formula  system  theory  remark  result
gaseous Me2S2  name: dimethyl disulfide  ωB97M-V without VV10//ωB97X-D3(BJ)  not checked against measurements  isotropic static electronic polarizability 10.5 Å3
gaseous PHMe  name: hydrido(methyl)phosphorus  binary-encounter-Bethe (BEB) theory on Hartree-Fock orbitals with an ωB97M-V threshold  not checked against measurements  electron-impact ionization rate constant (Maxwellian EEDF, Te = 2 eV) 3.2e-16 m³/s; electron-impact ionization rate constant (Maxwellian EEDF, Te = 3 eV) 2.2e-15 m³/s; electron-impact ionization rate constant (Maxwellian EEDF, Te = 5 eV) 1.2e-14 m³/s; electron-impact ionization rate constant (Maxwellian EEDF, Te = 10 eV) 5.7e-14 m³/s
amorphous indium-zinc oxide (1:5 In:Zn)  In atom (neighbours O at 2.08, 2.17, 2.18, 2.23, 2.26 and 2.31 Å; nearest metal Zn at 2.85 Å; 4.32 Å from the defect) at an O vacancy (charge +1; the missing O was bonded to 2 In and 2 Zn; nearest metals Zn at 2.0 Å, In at 2.3 Å, Zn at 2.5 Å, In at 2.9 Å and Zn at 3.3 Å)  LAK on r²SCAN geometries  not checked against measurements; a learned potential made the glass; it may ionize in a larger cell; the isotropic part lacks core polarization; this form is never the stable one in HSE06  A_iso(¹¹⁵In) 166 MHz; ¹¹⁵In HFCC (smallest-magnitude principal component) 165 MHz; principal hyperfine parameter Aii of ¹¹⁵In (second largest in magnitude) 165 MHz; principal value of A(¹¹⁵In) with the largest magnitude 170 MHz
low-density amorphous InGaZnO4 (5.24 g/cm³)  O atom (bonded to 1 Ga and 2 Zn; 3.73 Å from the defect) at interstitial H (charge +1; as a hydroxyl; nearest metals Ga at 2.4 Å, Zn at 2.4 Å, In at 3.1 Å, Ga at 3.3 Å and Ga at 3.3 Å)  LAK on r²SCAN geometries  such values missed their lab check; a learned potential made the glass  C_Q(¹⁷O) 3.60 MHz
6.25 cat.% Y + 6.25 cat.% Sc co-doped tetragonal Hf0.5Zr0.5O2 (P42/nmc) with compensating O vacancies on 3.12% of O sites  zero stress, one Hf14Zr14Y2Sc2O62 special quasirandom structure (SQS)  r²SCAN+rVV10  -  average QTAIM atomic charge of Y 2.26 e; average QTAIM atomic charge of Hf 2.73 e; average QTAIM atomic charge of Zr 2.69 e; average QTAIM atomic charge of Sc 2.13 e; average QTAIM atomic charge of O -1.36 e
one Na atom on free-standing monolayer 1H-WS2 with O in place of one S of the upper face  where it lands from above, in a periodic sheet of 81 atoms  HSE06+rVV10 on r²SCAN+rVV10 geometries  the spin state depends on the k-mesh  top filled electronic level, measured from the vacuum level on the side where the atom sits -3.52 eV; E_LUMO vs. vacuum level on the side with the atom -3.27 eV
gas-phase ion-pair formation e⁻ + HfBr(NMe2)2 → Hf(NMe2)2⁺ + Br⁻ + e⁻  -  ωB97M-V//ωB97X-D3(BJ)  not checked against measurements  minimum energy thermochemically required for the reaction at 0 K 7.03 eV
layered hexagonal (held flat) Al0.83Sc0.17N with Gd on 16.7% of the cation sites  stress-free, one quasi-random Al32Sc8Gd8N48 cell  GGA-PBEsol  not checked against measurements  total energy difference with respect to the wurtzite phase 134.0 meV per formula unit